Computed values

AlPt3Mg2 (P-3m1, No. 164) by DFT-r2SCAN -> CIELAB lightness 80, CIELAB a* 5, b* coordinate in CIELAB colour space -1, C* (CIELAB color) 5